Ca3MgF8 (Pm-3m) by PBEsol (remark: doubtful: the cell and its end members may not have kept one structure) -> ΔE_mix vs. Fm-3m CaF2 and Fm-3m MgF2 27.46 meV/atom
trigonal ordered In0.5Al0.5P0.5As0.5 (P3m1, no. 156), C(As) defect, 1/9 substitution by PET-OMat-S (machine-learned potential) -> substitutional energy 2.07 eV
cubic Bi4Pt4Sc3Y (P-43m, no. 215) by PBEsol -> V/N 22.9 Å3/atom
MoSe2, V substituting for Mo in a sheet, 25% V by PBEsol -> geometric thickness (center to center of the outermost atoms) 3.371 Å, mean dopant–neighbour distance over the 6 closest atoms 2.466 Å, ΔA_atom/A_atom -0.049 %
tetragonal AlGeRu2 (P4/mmm, no. 123) by r2SCAN -> bulk modulus 234 GPa
hexagonal CeMgPd (P-62m, no. 189), Cu(Pd) defect (9-fold site), 1/9 substitution by PBEsol -> DOS within ~0.4 eV of EF 3.115 states/eV per atom, spin polarisation near the Fermi level 46.96 %, total spin moment per cell 6.699 μB, maximum site-projected spin moment 0.629 μB
Fe3Ni2, (001)-oriented film, approximately 13 Å in thickness, {100}-oriented in the parent tetragonal frame, cobalt in place of the outermost nickel by r²SCAN+rVV10 -> work function φ 4.16 eV
rhombohedral CoFeSi4 (R-3m, no. 166) by PBEsol -> DOS within ~0.2 eV of EF 0.597 states/eV per atom
1T-tin diselenide, atomically thin sheet, number of layers: 2 by HSE06@PBE -> calculated VBM–CBM gap 1.25 eV; vs experiment: bulk SnSe2 (P-3m1): band gap = 1.02 eV
trigonal C3NbTaTi (P3m1, no. 156), (11-20)-oriented surface, 6.2 Å slab by r2SCAN -> work function φ 4.00 eV
tetragonal AuFe6Pt (P4/mmm, no. 123), Vac(Fe)⁰ defect (next to 8 Fe and 4 Pt), 32-atom supercell, elemental reference states by PET-OMat-S (machine-learned potential) -> energy of formation 1.45 eV
SrSi2 (P4132), As substituting for Si, 1 in 16 by PBE (remark: doubtful: it includes the strain energy of another functional's geometry) -> substitutional energy -0.14 eV